| Formula | Symmetry | Functional | Volume [Å³/atom] |
|---|---|---|---|
| orthorhombic Mn$_2$Al | #63 | r²SCAN | 14.2 |
| orthorhombic Na$_2$CoS$_2$ | #72 | r²SCAN | 20.2 |
| Ba2UMoO6 | Fm-3m | r2SCAN+U | 15.4 |
| monoclinic NpPuO$_6$Br$_2$ | #12 | r2SCAN+U | 21.2 |
| tetragonal Fe$_4$Ir$_2$AlSi | #115 | r²SCAN | 12.5 |
| V2FeNi | P4/mmm | r²SCAN | 12.4 |
| tetragonal LaCm$_4$N$_5$ | #79 | r²SCAN | 16.6 |
| CeBrCl2 | P21/m | r2SCAN+U | 27.9 |
| monoclinic Au$_8$InSi$_2$ | #12 | r²SCAN | 18.5 |
| monoclinic TlCaZnBr$_5$ | #15 | r2SCAN+rVV10 | 32.8 |
| TiV4Mn5 | P4/mmm | r²SCAN | 13.2 |
| monoclinic Ca$_2$Nb$_3$O$_8$ | #12 | r²SCAN | 13.3 |